Computed values

formula; space group; system; method; remark; result
Sr4CoAu; P4/mmm; -; DFT-PBEsol; -; "electronic density of states near the Fermi level (within about 0.2 eV) 0.649 states/eV per atom; G_VRH 8.34 GPa; E_VRH 22.71 GPa; elastic stiffness constant C11 40.69 GPa; elastic stiffness constant C12 32.05 GPa; elastic stiffness constant C13 8.74 GPa"
monoclinic MgZnSn₂As₄; Pc; -; hybrid DFT (HSE06); -; cell volume per atom 26.6 Å3/atom
weberite-type La3TaO7; Cmcm; -1% uniaxial strain along [010]; PET-MAD-S 1.6+D3(BJ) (machine-learned potential); -; cell volume per atom 14.7 Å3/atom
cubic Sc₃Pb; Pm3̄m; -; PET-OMat-S (machine-learned potential); -; bulk modulus B 54 GPa
brookite titanium dioxide; -; uniaxial strain ∥ [001]: -1.6%; DFT (r2SCAN); -; "largest O–ligand distance in the first coordination shell 2.047 Å; ⟨ε_⊥⟩ 0.559 %"
orthorhombic LaInZnSn; Pmmm; -; DFT (r2SCAN); -; calculated VBM–CBM gap 0.00 eV
NaSe; P63/mmc; on the lattice of NaS; DFT (r2SCAN); -; "average nearest-neighbor distance ⟨d_NN⟩ 2.764 Å; average Se-site bond length (first coordination sphere) 2.677 Å"
CaSb2HfO6; R3; -; DFT-PBEsol; -; "G_VRH 24.26 GPa; E_VRH 58.83 GPa; elastic stiffness constant C11 103.8 GPa; elastic stiffness constant C12 49.75 GPa; elastic stiffness constant C13 3.33 GPa"
tetragonal BaMoRuAs₂; I4̄m2; -; DFT (r2SCAN); -; "ρ 7.286 g cm⁻³; average nearest-neighbor distance ⟨d_NN⟩ 2.684 Å; length of lattice vector a 4.053 Å; lattice constant c 13.43 Å; ⟨d⟩ from the Mo site to its 8 NNs 2.680 Å"
trigonal Hf₂ZrS₄Se₂; P3m1; -; rVV10; -; effective mass of electrons 0.59 m_e
hexagonal Hf₄AgN₂S; P6̄m2; -; DFT (r2SCAN); -; electronic density of states near the Fermi level (within about 0.2 eV) 0.398 states/eV per atom
Zr2TiCu; P4/mmm; +3% biaxial strain in the (100) plane; SevenNet-0 (machine-learned potential); without LO-TO splitting; highest Γ-point phonon frequency 143 1/cm